{"formula": "(11-20)-oriented InGa3BP5 surface", "sg": "R3m", "case": "3.8-Å-thick slab", "xc": "GGA-PBEsol", "surface energy [J m⁻²]": 0.49}
{"formula": "SrAu2AgZn2", "sg": "P-3m1", "case": "(10-10) surface, 15.4 Å film", "xc": "LDA", "remark": "doubtful: it includes the strain energy of another functional's geometry", "surface energy [J m⁻²]": 1.19}